When the (001) surface of Ta2RuSi2 [C2/m] (7.9 Å film) is calculated with SevenNet-l3i5 (machine-learned potential), the surface energy γ is 2.15 J/m^2. When a (010)-oriented InWO4 surface [#65] (t_film = 10.5 Å) is calculated with HSE (remark: doubtful: it includes the strain energy of another functional's geometry), the surface energy γ is 0.83 J/m^2. When a (101)-oriented PtMg2 surface [#140] (t_film = 6.3 Å) is calculated with rMS-RPBEl (remark: doubtful: it includes the strain energy of another functional's geometry), the surface energy γ is 1.19 J/m^2. We ran DFT-LDA on a (001)-oriented Al3V2 surface [#213] (t_film = 8.3 Å) (remark: doubtful: it includes the strain energy of another functional's geometry) and found that its surface energy γ is 1.99 J/m^2. We ran HSEsol on a (100)-oriented Ag3BrI2 surface [#44] (t_film = 11.3 Å) (remark: doubtful: it includes the strain energy of another functional's geometry) and found that its surface energy γ is 0.13 J/m^2. When a (100)-oriented Pt2ScSi2 surface [#129] (t_film = 11.6 Å) is calculated with MS0 (remark: doubtful: it includes the strain energy of another functional's geometry), the surface energy γ is 1.66 J/m^2. We ran PET-OMAD-S (machine-learned potential) on a (010)-oriented BiTeS surface [#12] (t_film = 8.5 Å) and found that its surface energy γ is 0.33 J/m^2. We ran HSE on a (110)-oriented Ti3HfC2N2 surface [#99] (t_film = 8.7 Å) (remark: doubtful: it includes the strain energy of another functional's geometry) and found that its surface energy γ is 1.33 J/m^2. When a (010)-oriented Zn2Cs2STe2 surface [#12] (t_film = 11.0 Å) is calculated with GGA-PBEsol, the surface energy γ is 0.26 J/m^2. We ran PET-MAD-S 1.6 (machine-learned potential) on a (110)-oriented W3GeSi5 surface [#107] (t_film = 6.8 Å) and found that its surface energy γ is 2.13 J/m^2. When the (100) surface of Ag2ZnIn [I4/mmm] (4.1 Å film) is calculated with GGA-PBEsol, the surface energy γ is 0.86 J/m^2. We ran GGA-PBEsol on a (001)-oriented AuV2 surface [#12] (t_film = 5.9 Å) and found that its surface energy γ is 1.79 J/m^2. We ran GGA-PBEsol on a (100)-oriented Ni2PdCoFe2 surface [#12] (t_film = 11.3 Å) and found that its surface energy γ is 2.37 J/m^2. We ran PET-MAD-S 1.6 (machine-learned potential) on a (100)-oriented BiCa4Te2I surface [#139] (t_film = 6.3 Å) and found that its surface energy γ is 0.32 J/m^2. When a (001)-oriented cadmium hexafluorozirconate surface [#225] (t_film = 4.2 Å) is calculated with MACE-MPA-0+D3(BJ) (machine-learned potential), the surface energy γ is 0.46 J/m^2. We ran r²SCAN on a (001)-oriented PdSr2 surface [#62] (t_film = 19.3 Å) and found that its surface energy γ is 0.41 J/m^2. When a (001)-oriented Sn2Lu surface [#63] (t_film = 10.6 Å) is calculated with BEEF-vdW (remark: doubtful: it includes the strain energy of another functional's geometry), the surface energy γ is 0.88 J/m^2. We ran PBEsol+SOC on a (100)-oriented CuEuOSe surface [#129] (t_film = 3.9 Å) and found that its surface energy γ is 0.63 J/m^2. When a (100)-oriented Ni2CoTiSi2 surface [#11] (t_film = 11.4 Å) is calculated with r²SCAN, the surface energy γ is 2.01 J/m^2. When the (11-20) surface of Mn2Fe5Co [R3m] (4.8 Å film) is calculated with MEAM (force field), the surface energy γ is 2.07 J/m^2. When a (001)-oriented AuFeSb4 surface [#14] (t_film = 12.9 Å) is calculated with GGA-PBEsol, the surface energy γ is 0.61 J/m^2. When a (010)-oriented HgCdMgTe3 surface [#8] (t_film = 4.6 Å) is calculated with HSEsol (remark: doubtful: it includes the strain energy of another functional's geometry), the surface energy γ is 0.24 J/m^2. When the (001) surface of SrMgSn [Pnma] (17.5 Å film) is calculated with TM (remark: doubtful: it includes the strain energy of another functional's geometry), the surface energy γ is 0.86 J/m^2. We ran HSE on the (110) surface of In2Se [C2/m] (7.8 Å film) (remark: doubtful: it includes the strain energy of another functional's geometry) and found that its surface energy γ is 0.20 J/m^2. When a (110)-oriented PdRu3Zr2Si3 surface [#38] (t_film = 3.5 Å) is calculated with MACE-MPA-0 (machine-learned potential), the surface energy γ is 2.15 J/m^2. We ran r²SCAN on a (100)-oriented Bi2Zn2Ba surface [#139] (t_film = 5.0 Å) and found that its surface energy γ is 0.46 J/m^2. When a (001)-oriented Ga2Ni4La2Ca surface [#12] (t_film = 8.0 Å) is calculated with MS-B86bl (remark: doubtful: it includes the strain energy of another functional's geometry), the surface energy γ is 1.01 J/m^2. We ran r²SCAN on the (110) surface of Li2CaBr4 [C2/m] (16.2 Å film) and found that its surface energy γ is 0.26 J/m^2. We ran r²SCAN on a (10-11)-oriented Ni7W6 surface [#166] (t_film = 4.0 Å) and found that its surface energy γ is 3.20 J/m^2. When a (11-20)-oriented PtBa surface [#194] (t_film = 7.5 Å) is calculated with GGA-PBEsol, the surface energy γ is 0.77 J/m^2. We ran r²SCAN+SOC on a (001)-oriented AgMgF4 surface [#14] (t_film = 10.8 Å) (remark: doubtful: it includes the strain energy of another functional's geometry) and found that its surface energy γ is 0.63 J/m^2. We ran GGA-PBEsol on a (100)-oriented MoTa surface [#129] (t_film = 6.4 Å) and found that its surface energy γ is 3.63 J/m^2.